crystal & symmetry & case & theory & result & measured \\
\hline
O12Te3W & R-3 & - & GGA-PBEsol & strong-absorption edge at α = 10 × 10⁴ cm⁻¹ 2.492 eV; reflectivity at 589 nm 24.21 %; refractive index n (λ = 589 nm) 2.936; optical extinction coefficient at a wavelength of 589 nm 0.069; refractive index n (λ = 193 nm) 1.717; optical extinction coefficient at a wavelength of 193 nm 0.681 & - \\
2H-carborundum & - & O_C center, 1 out of 18 & HLE16 & strong-absorption edge at α = 10 × 10⁴ cm⁻¹ 1.274 eV; reflectivity at 589 nm 18.38 %; refractive index n (λ = 589 nm) 2.480; optical extinction coefficient at a wavelength of 589 nm 0.208; refractive index n (λ = 193 nm) 3.928; optical extinction coefficient at a wavelength of 193 nm 1.386 & - \\
AlB8InP6Sb4 & Pm & - & HSE12s & strong-absorption edge at α = 10 × 10⁴ cm⁻¹ 3.023 eV; reflectivity at 589 nm 30.23 %; refractive index n (λ = 589 nm) 3.441; optical extinction coefficient at a wavelength of 589 nm 0.057; refractive index n (λ = 193 nm) 1.996; optical extinction coefficient at a wavelength of 193 nm 3.327 & - \\
GeN8SiSn2Zn4 & Pm & - & r²SCAN & strong-absorption edge at α = 10 × 10⁴ cm⁻¹ 3.392 eV; reflectivity at 589 nm 18.86 %; refractive index n (λ = 589 nm) 2.515; optical extinction coefficient at a wavelength of 589 nm 0.204; refractive index n (λ = 193 nm) 2.518; optical extinction coefficient at a wavelength of 193 nm 1.117 & - \\
CdMg2Zn2O5 & C2 & - & Hartree-Fock & strong-absorption edge at α = 10 × 10⁴ cm⁻¹ 11.31 eV; reflectivity at 589 nm 3.955 %; refractive index n (λ = 589 nm) 1.496; optical extinction coefficient at a wavelength of 589 nm 0.000; refractive index n (λ = 193 nm) 1.549; optical extinction coefficient at a wavelength of 193 nm 0.000 & - \\
HgS (mercury(II) sulfide) & Pmn21 & - & GGA-PBEsol & strong-absorption edge at α = 10 × 10⁴ cm⁻¹ 1.707 eV; reflectivity at 589 nm 37.99 %; refractive index n (λ = 589 nm) 3.808; refractive index n (λ = 193 nm) 1.628; optical extinction coefficient at a wavelength of 193 nm 1.714 & HgS (cinnabar, P3121): refractive index 2.854 (at 589 nm) \\
SeSr2Te5 & Cmm2 & - & r²SCAN & strong-absorption edge at α = 10 × 10⁴ cm⁻¹ 1.698 eV; reflectivity at 589 nm 42.50 %; refractive index n (λ = 589 nm) 4.304; optical extinction coefficient at a wavelength of 589 nm 1.344; refractive index n (λ = 193 nm) 1.473; optical extinction coefficient at a wavelength of 193 nm 1.829 & - \\
NaO5PTe & P-1 & - & r2SCAN-L & strong-absorption edge at α = 10 × 10⁴ cm⁻¹ 4.425 eV; reflectivity at 589 nm 10.45 %; refractive index n (λ = 589 nm) 1.955; optical extinction coefficient at a wavelength of 589 nm 0.000; refractive index n (λ = 193 nm) 1.981; optical extinction coefficient at a wavelength of 193 nm 1.081 & - \\